Simulation summary

formula & symmetry & case & theory & remark & result \\
\hline
oxygen at the coincidence interface of iridium (111) with silicon-terminated 3C-SiC(111) & - & Γ = 1/0.77 atoms/nm², 4:3 interface supercell, twisted by 30°, SiC lattice strained 1.9% and 1.9% & RPBE & the same calculation in r2SCAN missed its lab check; an idealized interface, with no sites tried inside the SiC; the conductor would break within itself first & Rice-Wang change in work of separation per solute atom, solute on the Ir fracture surface (negative if embrittling) -1.34 eV \\
amorphous mixed oxide of indium, gallium and zinc in the atomic proportions 2:1:1 & - & O atom (neighbours In at 2.04 Å (which has 4 O), Zn at 2.07 Å (4 O), In at 2.10 Å (6 O), In at 2.11 Å (6 O)), undefected host, quenched structure no. 7 & HSE06 ΔSCF on r²SCAN geometries & not checked against measurements; a learned potential made the glass & O 1s core-level shift (CLS) from the mean O binding energy in the pristine film 0.27 eV \\
vacant O site in amorphous In–Ga–Zn oxide (In:Ga:Zn = 3:1:2) & - & mean for 4 oxygen sites, each surrounded by 1 In, 1 Ga and 2 Zn & HSE06 & a learned potential made the glass; not checked against measurements & E$_a$,min (single vacancy hop, q = +2) 0.84 eV \\
otherwise H-saturated Si(001)(2×1) containing rebonded SB steps & - & reaction SiHCl3(g) → SiHCl2* + Cl* (dissociative adsorption) at two neighbouring rebonded atoms at a step's foot (bare Ge and bare Ge), 4.73 nm² supercell & RPBE//r²SCAN+rVV10 & r2SCAN+rVV10 missed its lab check on barriers & barrier height referenced to the adsorbed state 0.18 eV; saddle-point energy relative to the separated reactants 0.43 eV; reverse reaction barrier 1.53 eV; overall activation energy, largest rise from any state to a later one 0.43 eV \\
PhSH adsorbed on Co(0001), with a full layer of H in fcc hollows & - & undissociated, 1.19 molecules/nm² & r²SCAN+rVV10 & - & minimum non-bonding separation of adsorbate S from surface Co 3.73 angstrom \\
Rh(EtCp)(chd) adsorbed on Rh(111) & - & chd: 1,3-cyclohexadiene & r²SCAN+rVV10//rev-vdW-DF2 & the same calculation in rev-vdW-DF2 missed its lab check; the slab's lower magnetic state isn't used & ΔE$_{ads}$ (negative for stable adsorption) -1.91 eV; formation energy relative to Rh(s), CH$_4$(g) and H$_2$(g) 13.48 eV \\
a-InGaZnO$_4$ at a low density of 4.75 g/cm³ & - & O atom (bonded to 2 In and 1 Ga at 1.82 to 2.31 Å), undefected host, quenched structure no. 1 & r²SCAN with semicore states & such values missed their lab check; a learned potential made the glass & ¹⁷O QCC (C_Q) 4.75 MHz \\
NbN (niobium(III) nitride) & P$\bar{6}$m2, #187 & vacancy-mediated migration of cobalt, occupying the N lattice site, associated with a missing N atom & RPBE on r²SCAN geometries & not checked against measurements & E$_b$(solute–vacancy), with E$_b$ > 0 for attraction 1.17 eV \\
amorphous mixed oxide of indium, gallium and zinc in the atomic proportions 3:1:1 & - & Zn atom (neighbours O at 1.93, 1.96, 2.00 and 2.09 Å; nearest metal In at 2.90 Å; 2.22 Å from the defect) at an O vacancy (charge +2; the missing O was bonded to 2 In and 2 Zn; nearest metals Zn at 2.2 Å, Zn at 2.7 Å, In at 2.9 Å, Ga at 3.1 Å and Ga at 3.1 Å) & HSE06 ΔSCF on r²SCAN geometries & not checked against measurements; a learned potential made the glass; without the cell's charged background, about 0.2 eV higher per unit of positive charge & Zn 2p core-level shift (CLS) from the mean Zn binding energy in the pristine film 0.53 eV \\
gas-phase reaction e + O$_2$CH → CO$_2$ + H⁺ + 2e & - & parent molecule: the neutral radical of the formato ligand & ωB97M-V//ωB97X-D3(BJ) & not checked against measurements & thermodynamic threshold (T = 0 K) 12.90 eV \\
Lu$_5$Ni$_2$In$_4$ & Pbam, #55 & at the r2SCAN equilibrium geometry, lattice constants ordered c < a < b & r²SCAN + spin-orbit coupling & - & G/A (ballistic) across (001) 0.455 ×10¹⁵ S/m²; G/A (ballistic) across (100) 0.277 ×10¹⁵ S/m²; G/A (ballistic) across (010) 0.187 ×10¹⁵ S/m²; G/A (ballistic) across (110) 0.270 ×10¹⁵ S/m²; G/A (ballistic) across (101) 0.463 ×10¹⁵ S/m²; G/A (ballistic) across (011) 0.455 ×10¹⁵ S/m² \\
otherwise clean Si(001)-(2×1) with the first atom dimerised to one As atom & - & reaction H* + H* → H2(g) (recombinative desorption) at neighbouring atoms of two dimers in one row (Si-H and Si-H), 2.36 nm² supercell & rev-vdW-DF2//r²SCAN+rVV10 & not checked against measurements; a bare dimer is flat rather than buckled in some state & reaction energy including product desorption 1.86 eV; reaction energy to the adsorbed products, before desorption 1.99 eV \\
the aqueous equilibrium [TeO(OH)5]⁻ + C3H4O4 ⇌ [Te(C3H2O4)(OH)5]⁻ + H2O & - & ligand, in any protonation state: malonate & r²SCAN-D4/SMD//B3LYP-D4 with 12 explicit outer waters & not checked against measurements, and ωB97M-V/SMD's mean absolute error on binding constants is 1.8 log units & log K$_{eq}$ at 25 °C -1.3 \\
HfZrO$_4$ (hafnium zirconate) & Pc, #7 & point defect W$_{Hf}$, overall spin moment 2 μB when the defect charge is -2, 1 μB when it is -3 & HISS & one charge is never the lowest (negative U); the host also self-traps holes; such values missed their lab check & full width at half maximum of the emission band at 0 K for hole capture at charge -3 0.42 eV \\
a-SiOCN (11 at.% H, Si$_{40}$O$_{40}$N$_{18}$C$_{10}$H$_{14}$ supercell) & - & one NH3 molecule, one cell's permeation bottleneck, inside a 10 Si/3 N/7 O ring, center 2.12 Å from the nearest original glass atom position, tightest contact 1.96 Å from H to H & r²SCAN on r²SCAN+rVV10 geometries & not checked against measurements; the glass is a bond-switching model & E$_a$ for permeation (highest transition state on the easiest route through the glass vs. the free gas) -0.02 eV; diffusion energy barrier ΔE$_{diff}$ (top of the easiest pathway through the glass, with the lowest-energy site as zero) 0.44 eV \\
the reaction CHCHCH(O)CHCCC* + O* → CCHCH(O)CHCCC* + OH* on Ru(10-11) & - & - & harmonic transition-state theory on rev-vdW-DF2 & this method missed its lab check on barriers; a much lower path may exist & log10 k$_{fwd}$ (s⁻¹ per site, unit coverages) at 200 °C -3.6; log10 k$_{fwd}$ (s⁻¹ per site, unit coverages) at 300 °C -0.6; log10 k$_{fwd}$ (s⁻¹ per site, unit coverages) at 400 °C 1.5; log10 of the backward rate constant in site⁻¹ s⁻¹ at 300 °C and unit coverages -2.1 \\